Computed values

Crystal; Symmetry; Functional; Remark; Formation energy from the elements [eV atom⁻¹]
Zr2GeSiO8; I-4; r2SCAN+rVV10; -; -3.15
Zr2TaSe4Te2; C2/m; HSE06+D3(BJ); -; -1.12
BaLaO5Ti2; P4/mmm, #123; HSE06; doubtful: it includes the strain energy of another functional's geometry; -3.07
FeNiSi8; Cmmm, #65; SevenNet-0 (machine-learned potential); -; -0.20
GaMgPd; P-6m2, #187; PBEsol; -; -0.57
CdSTe4Zn4; I-4, #82; revTPSS; doubtful: it includes the strain energy of another functional's geometry; -0.41
Cd2OS; Pnma; r2SCAN+rVV10; doubtful: it relaxed to a cell whose proportions differ from the given one's by over 8%; -0.97
AsKNaRb; F-43m, #216; PBEsol; -; -0.30